{"compound": "LiHg3", "space_group": "P63/mmc", "system": "neutral Hg vacancy, 24-atom cell, Hg-rich", "method": "PET-OMat-S (machine-learned potential)", "defect formation energy [eV]": 0.22}
{"compound": "monoclinic Al3B5N8", "space_group": "Cm, No. 8", "system": "neutral missing Al atom (site 1 of 3), 32-atom cell, chemical potentials of the pure elements", "method": "DFT (LDA)", "remark": "doubtful: it includes the strain energy of another functional's geometry", "defect formation energy [eV]": 7.43}
{"compound": "monoclinic Ti2SiGe", "space_group": "C2/m, No. 12", "system": "neutral Si-on-Ge antisite defect, (001) biaxial strain ε = +2.4% (indexed on the ordered crystal's axes), 36 atoms per cell, elemental reference states", "method": "DFT-PBE", "defect formation energy [eV]": -0.20}
{"compound": "rhombohedral barium hexafluoroplumbate(IV)", "space_group": "R-3m, No. 166", "system": "neutral Pb self-interstitial, referenced to the elemental phases, 24 atoms per supercell, biaxial ε∥ = +1.6% in (0001)", "method": "RPBE", "remark": "doubtful: it includes the strain energy of another functional's geometry", "defect formation energy [eV]": -1.04}
{"compound": "orthorhombic Ga2AlN3", "space_group": "Cmc2_1, No. 36", "system": "neutral missing N atom (site 1 of 3), 24-atom cell, chemical potentials of the pure elements", "method": "PET-OMAD-S (machine-learned potential)", "defect formation energy [eV]": 3.23}
{"compound": "HfZr3Nb2N6", "space_group": "P-6m2", "system": "neutral N vacancy (site 1 of 3), 48-atom cell, from the pure elements", "method": "DFT-PBEsol", "defect formation energy [eV]": 3.54}
{"compound": "tetragonal EuSn3", "space_group": "P4/mmm, No. 123", "system": "neutral missing Sn atom (site 2 of 2), in the europium-rich limit, using a cell of 32 atoms", "method": "DFT-PBEsol", "defect formation energy [eV]": 0.40}
{"compound": "orthorhombic Ta2NbWAl12", "space_group": "Pmmm, No. 47", "system": "neutral W-on-Ta antisite defect, 32-atom cell, chemical potentials of the pure elements", "method": "MACE-MPA-0 (machine-learned potential)", "defect formation energy [eV]": 0.66}